Computed values

[r2SCAN + spin-orbit coupling] KVTeO6 (space group P-31c): valence spin splitting = 0.00 meV, valence spin splitting coefficient α = 0.00 eV Å, conduction spin splitting = 0.00 meV, conduction spin splitting coefficient α = 0.00 eV Å
[DFT (r2SCAN)] tetragonal Ba2AgCuS2F2 (space group P-4m2, No. 115): field gradient Vzz (Ag) = 1.24 ×10²¹ V/m², field gradient's asymmetry (Ag) = 0.00, field gradient Vzz (Ba) = -0.35 ×10²¹ V/m², field gradient's asymmetry (Ba) = 0.52, quadrupole coupling size (Ba) = 2.00 MHz, highest NQR line (Ba) = 1.04 MHz
[r2SCAN+U] monoclinic TiNb2O6 (space group C2, No. 5): net magnetic moment = 0.00 μB per atom
[DFT (r2SCAN)] Hf6CoSi2 (space group P-62m): volume = 18.4 Å³ per atom
[DFT (r2SCAN)] tetragonal MgPdAg2 (space group P4/mmm, No. 123): mean Bader basin volume (Mg) = 5.8 Å³, mean Bader basin volume (Pd) = 21.1 Å³, mean Bader basin volume (Ag) = 19.4 Å³
[r2SCAN shifted to the HSE06 gap] orthorhombic MgGaF5 (space group P2_12_12_1, No. 19): refractive index at long wavelengths = 1.43, electronic permittivity = 2.04, refractive index at 589 nm = 1.43, birefringence at long wavelengths = 0.006, birefringence at 589 nm = 0.006, Abbe number = 110
[DFT (r2SCAN)] Ac2AgIn3 (space group Cm): electrons per atom (filled shells, In 5s) = 1.1, band centre from the Fermi level (filled shells, In 5s) = -5.89 eV, electrons per atom (filled shells, In 5p) = 2.2, band centre from the Fermi level (filled shells, In 5p) = -2.48 eV
[DFT (r2SCAN)] TaVMo14 (space group Cmmm): unscreened plasma energy of free electrons = 7.58 eV, least unscreened plasma energy over polarisations = 7.36 eV, lowest plasmon = 11.12 eV, plasmonic quality −ε1/ε2 at 633 nm = 0.02, sunlight absorbed by an opaque piece = 34 %, daylight through a 10 nm film = 14 %
[DFT (r2SCAN)] YScGaAl (space group F-43m): plasma frequency = 3.88 eV, rms Fermi velocity = 5.62 ×10⁵ m/s, resistivity times mean free path = 20.5 ×10⁻¹⁶ Ω m²
[DFT (r2SCAN)] RuAsSe (space group P21): electron density of states mass = 4.6 m_e, effective density of conduction states at 300 K = 2.4e+20 per cm³, distance to the next conduction band = 0.00 eV, hole mass = 1.2 m_e, hole density of states mass = 1.5 m_e, effective density of valence states at 300 K = 4.6e+19 per cm³
[r2SCAN+U] triclinic MgCrV(PO4)2F2 (space group P1, No. 1): field gradient Vzz (Mg) = -1.52 ×10²¹ V/m², field gradient's asymmetry (Mg) = 0.71, quadrupole coupling size (Mg) = 7.30 MHz, highest NQR line (Mg) = 2.03 MHz, field gradient Vzz (Cr) = 3.28 ×10²¹ V/m², field gradient's asymmetry (Cr) = 0.21
[r2SCAN+rVV10 shifted to the HSE06 gap] monoclinic C8H8FNO2 (space group P2_1/c, No. 14): refractive index at long wavelengths = 1.71, electronic permittivity = 2.91, refractive index at 589 nm = 1.74, birefringence at long wavelengths = 0.128, birefringence at 589 nm = 0.147, Abbe number = 29